DFT results

| Crystal | Case | Theory | Remark | Result |
|---|---|---|---|---|
| clean (110) surface of NiAl | surface Ni atom (bonded to 6 Al and 4 Ni, and to 2 Si of the adsorbate; 0.1 Å above the adsorbate-free surface's top heavy atom) beside intact adsorbed Si2H6, coverage 1.08 per nm² | r2SCAN ΔSCF on r2SCAN+rVV10 geometries | its lab check passed, but had no case like this; partly dissociated, with a bond stretched by over 18% | Ni 2p3/2 BE (vs. EF, one-point calibration to experiment) 853.50 eV; Ni 2p3/2 core-level shift with respect to the substrate line 0.63 eV; Ni 2p3/2 CLS in the initial-state approximation, relative to the substrate peak 0.59 eV; final-state component of the Ni 2p3/2 CLS (referenced to the substrate line) 0.04 eV |
| clean (010) face of orthorhombic NiSi (Pnma, shortest axis b) | surface Ni atom (bonded to 4 Si, and to Cl of the adsorbate; 0.2 Å above the adsorbate-free surface's top heavy atom; one of 2 alike) beside reacted WOCl4 (split into Cl3OW (on Ni and Si) and Cl (on Si)), coverage 0.89 per nm² | PBEsol ΔSCF on r2SCAN+rVV10 geometries | its lab check passed, but had no case like this; the thin slab distorts; the surface is metastable, as it has a lower form; its calibration, in a metal, may not carry over; other products may be lower | Ni 2p3/2 BE (vs. EF, one-point calibration to experiment) 852.79 eV |
| gaseous bis(acetylacetonato)nickel (Ni(acac)2) | Ni atom (bonded to 4 O), isolated molecule | PBEsol ΔSCF on r2SCAN+rVV10 geometries | its lab check passed, but lacked some of these elements; its calibration, in a metal, may not carry over; functionals disagree widely; less sure for a transition metal in a compound | Ni 2p3/2 photoelectron peak position on a vacuum-referenced binding-energy scale calibrated with one experimental line 859.42 eV |
| gaseous bis(1-dimethylamino-2-propoxo)nickel (Ni(dmap)2) | Ni atom (bonded to 2 O and 2 N), isolated molecule | r2SCAN ΔSCF on r2SCAN+rVV10 geometries | its lab check passed, but lacked some of these elements; its calibration, in a metal, may not carry over; functionals disagree widely; less sure for a transition metal in a compound | Ni 2p3/2 photoelectron peak position on a vacuum-referenced binding-energy scale calibrated with one experimental line 859.04 eV |